DFT results

[DFT (r2SCAN)] amorphous Ga-Zn oxide (Ga:Zn = 2:1), Ga atom (bonded to 5 O; 3.55 Å from the defect) at an O vacancy holding one H (charge +1; as H on metal; the missing O was bonded to 2 Ga and 2 Zn; nearest metals Zn at 1.9 Å, Ga at 1.9 Å, Zn at 2.4 Å, Ga at 2.4 Å and Zn at 3.4 Å) (remark: such values missed their lab check; a learned potential made the glass; the sign means little, as η is near 1): C_Q (e²qQ/h) of ⁷¹Ga = -9.4 MHz, quadrupolar asymmetry parameter η_Q = 0.94
[HSE06 on r2SCAN geometries] amorphous In-Ga-O with In:Ga = 1:5, Ga atom (bonded to 5 O; to 4 O without the defect; 3.85 Å from the defect) at an O vacancy (charge 0; the missing O was bonded to 3 Ga; nearest metals Ga at 1.4 Å, Ga at 1.8 Å, Ga at 2.2 Å, Ga at 3.4 Å and Ga at 3.4 Å) (remark: such values missed their lab check; a learned potential made the glass): C_Q (e²qQ/h) of ⁷¹Ga = -23.2 MHz
[HSE06 on r2SCAN geometries] amorphous In-Ga-Zn-O (In:Ga:Zn = 2:3:1), Ga atom (bonded to 4 O at 1.81 to 1.92 Å) (the higher in coupling of 2 such), quenched sample no. 8, free of defects (remark: such values missed their lab check; a learned potential made the glass): C_Q (e²qQ/h) of ⁷¹Ga = 34.7 MHz
[HSE06 on r2SCAN geometries] amorphous Ga-Zn-O with Ga:Zn = 5:1, Ga atom (with a share of the trapped electrons; neighbours O at 1.94, 1.96 and 1.98 Å; nearest metal Ga at 2.87 Å; 1.65 Å from the defect) at an O vacancy (charge 0; the missing O was bonded to 3 Ga; nearest metals Ga at 1.6 Å, Ga at 1.7 Å, Ga at 2.1 Å, Zn at 2.8 Å and Ga at 3.0 Å) (remark: such values missed their lab check; a learned potential made the glass): C_Q (e²qQ/h) of ⁷¹Ga = -30.8 MHz, quadrupolar asymmetry parameter η_Q = 0.25
[LAK on r2SCAN geometries] low-density amorphous structure of InGaZnO4 at 5.53 grams per cubic centimetre, Ga atom (bonded to 5 O; 3.34 Å from the defect) at two interstitial H from a split H2 (charge 0; as one H on metal and a hydroxyl; the metals nearest to either H are Zn at 1.7 Å, Zn at 1.7 Å, Zn at 2.3 Å, Ga at 2.4 Å and Ga at 2.6 Å) (remark: such values missed their lab check; a learned potential made the glass): C_Q (e²qQ/h) of ⁷¹Ga = 18.2 MHz
[HSE06 on r2SCAN geometries] amorphous-phase Ga2O3, Ga atom (bonded to 5 O; 2.62 Å from the defect) at interstitial H (charge +1; as a hydroxyl; nearest metals Ga at 2.4 Å, Ga at 2.4 Å, Ga at 2.6 Å, Ga at 2.7 Å and Ga at 3.4 Å) (remark: such values missed their lab check; a learned potential made the glass): C_Q (e²qQ/h) of ⁷¹Ga = -24.2 MHz
[DFT (r2SCAN)] amorphous In-Ga-Zn-O (In:Ga:Zn = 1:4:1), Ga atom (bonded to 5 O at 1.87 to 2.06 Å), quenched sample no. 5, free of defects (remark: such values missed their lab check; a learned potential made the glass): C_Q (e²qQ/h) of ⁷¹Ga = 20.4 MHz, quadrupolar asymmetry parameter η_Q = 0.45
[DFT (r2SCAN)] amorphous In-Ga-Zn-O (In:Ga:Zn = 2:1:1), Ga atom (bonded to 4 O; to 5 O without the defect; 2.30 Å from the defect) at an O vacancy (charge +2; the missing O was bonded to 1 In, 2 Ga and 1 Zn; nearest metals In at 1.9 Å, Ga at 2.2 Å, Zn at 2.2 Å, Ga at 2.3 Å and Zn at 2.9 Å) (remark: such values missed their lab check; a learned potential made the glass): C_Q (e²qQ/h) of ⁷¹Ga = -12.0 MHz, quadrupolar asymmetry parameter η_Q = 0.64
[LAK on r2SCAN geometries] amorphous In-Ga oxide (In:Ga = 1:1), Ga atom (bonded to 5 O; 2.59 Å from the defect) at interstitial H (charge -1; as a hydroxyl; nearest metals Ga at 2.4 Å, Ga at 2.6 Å, Ga at 2.6 Å, In at 2.7 Å and In at 3.4 Å) (remark: such values missed their lab check; a learned potential made the glass; metals trap two of the electrons, and in HSE06 such forms are almost never as stable as charge +1): C_Q (e²qQ/h) of ⁷¹Ga = 14.4 MHz
[DFT (r2SCAN)] amorphous In-Ga-Zn-O (In:Ga:Zn = 1:2:1), Ga atom (bonded to 4 O; 2.93 Å from the defect) (the lower in coupling of 2 such) at an O vacancy holding one H (charge -1; as H on metal; the missing O was bonded to 2 Ga and 1 Zn; nearest metals Ga at 1.4 Å, Ga at 2.1 Å, Zn at 2.6 Å, Ga at 2.9 Å and Ga at 3.1 Å) (remark: such values missed their lab check; a learned potential made the glass; it may ionize in a larger cell; metals trap two of the electrons, and in HSE06 such forms are almost never as stable as charge +1): C_Q (e²qQ/h) of ⁷¹Ga = 10.5 MHz, quadrupolar asymmetry parameter η_Q = 0.65
[HSE06 on r2SCAN geometries] amorphous In-Ga oxide (In:Ga = 1:2), Ga atom (bonded to 4 O at 1.76 to 1.95 Å), defect-free, quenched sample 4 (remark: such values missed their lab check; a learned potential made the glass): C_Q (e²qQ/h) of ⁷¹Ga = 24.0 MHz
[HSE06 on r2SCAN geometries] amorphous Ga-Zn-O with Ga:Zn = 1:1, Ga atom (bonded to 4 O; 3.68 Å from the defect) at interstitial H (charge -1; as H on metal; nearest metals Zn at 1.7 Å, Zn at 1.7 Å, Ga at 2.6 Å, Ga at 3.0 Å and Zn at 3.4 Å) (remark: such values missed their lab check; a learned potential made the glass; the structure isn't a minimum in HSE06; usually not the lowest form at this charge): C_Q (e²qQ/h) of ⁷¹Ga = -11.6 MHz
[LAK on r2SCAN geometries] amorphous In-Ga-Zn-O (In:Ga:Zn = 3:1:1), Ga atom (with a share of the trapped electrons; neighbours O at 1.84, 1.84 and 1.89 Å; nearest metal In at 2.74 Å; 1.67 Å from the defect) at an O vacancy with one H 3.6 Å away (charge -1; as H on metal; the missing O was bonded to 3 In; the metals nearest to the vacant site are Ga at 1.7 Å, In at 1.7 Å, In at 2.3 Å, In at 3.1 Å and In at 3.1 Å) (remark: such values missed their lab check; a learned potential made the glass; it may ionize in a larger cell; metals trap two of the electrons, and in HSE06 such forms are almost never as stable as charge +1): C_Q (e²qQ/h) of ⁷¹Ga = 9.6 MHz, quadrupolar asymmetry parameter η_Q = 0.52
[HSE06 on r2SCAN geometries] amorphous In-Ga-Zn-O (In:Ga:Zn = 5:1:6), Ga atom (bonded to 4 O at 1.82 to 1.97 Å), quenched sample no. 6, free of defects (remark: such values missed their lab check; a learned potential made the glass): C_Q (e²qQ/h) of ⁷¹Ga = 26.0 MHz